C₉₆H₅₄ model of a-C:H at 36 at% H, reaction C=C + HF → C(F)-CH of one molecule with one C=C bond, at one 1.32 Å bond picked as typical, with the attacked C bonded to 3 C, and the double bond's other C to 3 C at angles of 116° and 126° to the bond, at the transition state by r2SCAN+rVV10 (remark: the glass is a bond-switching model) -> partial charge of the attacked carbon from Bader analysis 0.02 e, Bader charge of the double bond's other C -0.05 e, q_Bader(F of the molecule) -0.71 e, net Bader charge on the transferring H 0.32 e